1. IrSb3 (space group Im-3), (310) surface: r2SCAN+rVV10 (remark: may be polar) E_surf 1.3 J/m^2
2. MnLiSe2 (space group I-42d), (114) surface: r2SCAN E_surf 0.4 J/m^2
3. Bi4SnIn4 (space group I4/m), (301) surface: r2SCAN+rVV10 E_surf 0.3 J/m^2
4. Sr2CoTaO6 (space group P-62c), (10-13) surface, no spin: r2SCAN (remark: may be polar) E_surf 1.6 J/m^2
5. GeAs (space group C2/m), (20-1) surface: r2SCAN E_surf 0.0 J/m^2
6. Al2TaVN4 (space group Pmmn), (012) surface: r2SCAN E_surf 2.6 J/m^2
7. InTa35TiSi17C18 (space group P3m1), (0001) surface: r2SCAN E_surf 2.6 J/m^2
8. HfGe2 (space group Cmcm), (001) surface: r2SCAN E_surf 1.1 J/m^2